Computed values

A chemically disordered alloy of Ga1.833Gd0.167O3 (#12) was studied in r²SCAN, where its atomic volume equals 11.0 Å³ per atom.

A neutral Fe monovacancy in B35 FeGe (Fe-rich limit) was studied in r²SCAN, where its formation energy without structural relaxation equals 0.98 eV and its ΔM_net equals 2.6 μB.

Within HSE, Al on the Zn site in chalcopyrite As2SiZn (#122) is found to have an ε(+/0) − E_v of 1.74 eV and an E_c − ε(+/0) of 0.03 eV.

N on the O site in matlockite-type ClNdO was studied in r2SCAN with HSE06 band edges, where its unpaired-electron count n_unp at a net charge of +3 equals 0.00, its unpaired-electron count n_unp at a net charge of +2 equals 1, its unpaired-electron count n_unp at a net charge of 0 equals 1 and its unpaired-electron count n_unp at a net charge of -1 equals 0.00.

Within r2SCAN with HSE06 band edges, the O self-interstitial in ordered Sr0.2Ca0.8O (#12) is found to have a ZPL for capture of a valence-band hole (initial charge state -2) of 3.05 eV, a relaxation energy for hole capture in charge state -2 of 1.24 eV, an average phonon energy for hole capture in charge state -2 of 47 meV, a Huang–Rhys factor (lower bound) for hole capture in the -2 charge state of 26.4, a classical barrier for nonradiative hole capture in charge state -2 of 0.66 eV and an E_em (radiative h⁺ capture, initial charge -2) of 1.81 eV.

Within r²SCAN, the (100) surface plane of Tl2Cu(SeO4)2·6H2O Tutton's salt (terminated by 2 O over Tl) is found to have an azimuthally averaged tensile surface stress of 0.1 N/m.

Within DD-RSH-CAM, Nb on the Hf site in HfO9Si3Sr (#188) is found to have an ε(+/0) − E_v of 5.12 eV, an E_c − ε(+/0) of 3.82 eV, an ε(0/−) − E_v of 6.61 eV and an E_c − ε(0/−) of 2.33 eV.

Within r²SCAN, the (0001) surface of Zr2Fe3Si (P63/mmc) (ending in half a plane of Si over Zr) is found to have an azimuthally averaged tensile surface stress of 3.2 N/m.

Within r2SCAN with HSE06 band edges, interstitial H in NdBi2O4I (P4/mmm) (in the growth that favours it most) is found to have a formation energy ΔE_f with the Fermi level at the center of the bandgap of 0.26 eV.

Sb on the Sn site in Ag2BeSe4Sn (#82) was studied in r2SCAN+rVV10 with HSE06 band edges, where its ε(+/0) − E_v equals 0.82 eV, its E_c − ε(+/0) equals 0.61 eV, its ε(0/−) − E_v equals 1.26 eV and its E_c − ε(0/−) equals 0.18 eV.

The (02-3) surface plane of Co13Fe2 (#2) (terminated by Co13Fe2 over Co13Fe2) was studied in r²SCAN, where its azimuthally averaged tensile surface stress equals 2.7 N/m.

Within r²SCAN, a neutral Sr monovacancy in BCaN3Sr2 (#123) (Sr-rich limit) is found to have a formation energy without structural relaxation of 4.65 eV.

P on Se's site in BaAsSe3 (P21/c) (site 4e at 0.36 0.5 0.27) was studied in r2SCAN+rVV10 with HSE06 band edges, where its luminescence band width at 300 K for capture of an electron by the defect with charge 0 equals 0.34 eV.

N on the S site in CuLa3S7Si (#173) (6c site (0.12, 0.59, 0.28)) was studied in DD-RSH-CAM, where its ε(+/0) − E_v equals 0.32 eV, its E_c − ε(+/0) equals 2.73 eV, its ε(0/−) − E_v equals 1.36 eV and its E_c − ε(0/−) equals 1.69 eV.

Cu2S2SeSi (#44) was studied in r²SCAN, where its atomic volume equals 18.5 Å³ per atom.

W on the Nb site in Ag3NbS4 (#215) was studied in r2SCAN+rVV10 with HSE06 band edges, where its ε(+/0) − E_v equals 1.28 eV, its E_c − ε(+/0) equals 1.28 eV, its ε(0/−) − E_v equals 2.29 eV and its E_c − ε(0/−) equals 0.27 eV.